First-principles data

rhombohedral KNbO₃, -1.5% biaxial strain in the (11-20) plane by SCAN+rVV10 → total energy per atom referenced to zero strain 5.245 meV per atom, average of the two in-plane principal stresses (tension taken as positive) -4.303 GPa
Re2SSeTe2 (space group R3m) by DFT-LDA (remark: doubtful: it relaxed to a cell whose proportions differ from the given one's by over 8%) → net magnetization 0.00 Bohr magnetons per atom
MnP-type NiGe, +2% biaxial strain in the (001) plane by PET-OMAD-S (machine-learned potential) → total energy per atom referenced to zero strain 6.611 meV per atom, average of the two in-plane principal stresses (tension taken as positive) 3.878 GPa
LaSb (space group F-43m) by rSCAN (remark: doubtful: it includes the strain energy of another functional's geometry) → total energy with respect to the Pm3̄m structure 230.6 meV per atom
SrZrN2 (space group I-42d) by RPA@r2SCAN → enthalpy of formation -1.34 eV atom⁻¹
YAl₂B₅N₈ (space group No. 156) by HSE06+D3(BJ) → calculated band gap 0.00 eV
Ti4TaCrB4 (space group P3m1) by HSE06 hybrid DFT → calculated band gap 0.00 eV
Si₃GeC₆ (space group No. 8), +1.2% uniaxial strain along [100] by GFN1-xTB (tight binding) → calculated band gap 1.07 eV
Pd₅Ag₂Cu₂Sn₃ (space group No. 44), -1.2% uniaxial strain along [001] by HISS → calculated band gap 0.00 eV
Ta₃CrAl₂C₂ (space group No. 156), +3% biaxial strain in the (0001) plane by HSE06 hybrid DFT → V/N 13.8 Å^3/atom
LiAuBr₂ (space group No. 166) by r2SCAN50 → calculated smallest valence-to-conduction band gap at the same k-point 7.031 eV
Ca₃Ni₈In (space group No. 160) by DFT (PBEsol) → enthalpy of formation -0.20 eV atom⁻¹
Pb₅Sn₂Se₇ (space group No. 71) by DFT (PBEsol) → V/N 27.8 Å^3/atom
C₄H₈N₂O₂Se (space group No. 2), -1% biaxial strain in the (010) plane by r2SCAN+D3(BJ) (remark: doubtful: the cell may not be fully relaxed) → effective mass of electrons 3.96 m_e
TiPt2S5Se (space group P3m1) by DFT-LDA → density of states within about 0.2 eV of the Fermi energy 0.121 states/eV per atom
Zr5Zn2C3 (space group R-3m) by HSE06 hybrid DFT → calculated band gap 0.00 eV
V₄MnMo₃ (space group No. 229) by DFT (PBEsol) → density of states within about 0.4 eV of the Fermi energy 0.694 states/eV per atom
V5Se4 (space group I4/m), +1.5% biaxial strain in the (001) plane by r2SCAN meta-GGA → V/N 16.3 Å^3/atom
CdMn₂O₄ (space group No. 74) by DFT (PBEsol) → V/N 11.4 Å^3/atom
PdNi2 (space group P-3m1) by MACE-MPA-0 (machine-learned potential) → second-order elastic constant C44 73.08 GPa, VRH Poisson's ratio 0.316, longitudinal acoustic velocity (polycrystalline average) 5.473 km s⁻¹, speed of sound (shear waves, polycrystal) 2.837 km s⁻¹, Debye temperature Θ_D from the average sound velocity 405.9 K
TiAlB4 (space group P6/mmm), -3% biaxial strain in the (11-20) plane by DFT (PBEsol) → density of states within about 0.4 eV of the Fermi energy 0.192 states/eV per atom, total energy per atom referenced to zero strain 29.12 meV per atom, average of the two in-plane principal stresses (tension taken as positive) -19.28 GPa
Fe7Ni (space group P2/m) by MACE-MPA-0 (machine-learned potential) → bulk modulus B 193 GPa
Co₂PtMn (space group No. 47) by HSE06 hybrid DFT → net magnetization 0.00 Bohr magnetons per atom
FrKGaAgCl₆ (space group No. 216), on the lattice of FrKScAgCl6 by r2SCAN meta-GGA → E_onset (α = 10 μm⁻¹) 3.582 eV, reflectance (589 nm) 10.94 %, refractive index at 589 nm 1.988, Im(ñ) at 589 nm 0.030, refractive index at 193 nm 2.028, Im(ñ) at 193 nm 0.425